Computed values

SiH₃/Si(111):H, with each top-layer Si bonded to a single H, molecular adsorbate, areal density 0.87 nm⁻²; r2SCAN+rVV10 (remark: at best metastable, as a reacted form is lower in r2SCAN+rVV10); E_def(surface) 0.03 eV; adsorbate strain energy (distortion/interaction analysis) 0.00 eV; interaction energy (E_int) of the distorted fragments, adsorbate and surface -0.24 eV; non-local dispersion part of the adsorption energy -0.15 eV; change in vibrational zero-point energy (ZPE) due to adsorption 0.06 eV; maximum harmonic frequency of the adsorbate 2219 cm⁻¹